DFT results

The initial uptake of tricarbonyl(trimethylenemethane)ruthenium after the inhibitor acetic acid (100 Pa; a layer with a one-molecule gap in each cell wherever it stays) on wurtzite CoO(0001) with 5.7 bridging OH per nm² (a model of cobalt's native oxide) versus amorphous SiO2 with 4.1 OH per nm² (precursor at 10 Pa) was studied in transition-state theory on HSE06-D3(BJ)//r2SCAN+rVV10 (no better than guessing on published processes) (remark: r2SCAN+rVV10 missed its lab check on sticking probabilities; first steps on ideal surfaces, not a film's selectivity; one patch of a glass that a learned potential made; the reference surface relaxed to a lower form; the slab has a lower form; this approach missed its lab check on selectivity; uptake on oxidised Co may be too high), where its log₁₀ of the uptake selectivity ratio, oxidized Co over SiO₂, at 150 °C equals -4.8.